Computed values

A neutral Cu interstitial in BaSrTe2 (R-3m) (28-atom cell, from the pure elements) was studied in DFT (r2SCAN) (remark: doubtful), where its formation energy equals 1.77 eV.

FeW3 (Fm-3m) was studied in DFT (PBEsol), where its volume equals 14.6 Å³ per atom.

Within DFT (r2SCAN), Ca2BiAsO6 (Cmc21) is found to have a bulk modulus of 73 GPa.

Within r2SCAN+D3(BJ), a Sb substitutional on Ta (Sb_Ta) in 2H-TaSe2 (1 in 8) (remark: doubtful: the cells may differ in a second way, such as a distortion that only some of them made, so their differences needn't come from the stated change) is found to have a density of states within about 0.4 eV of the Fermi level of 0.513 states/eV per atom.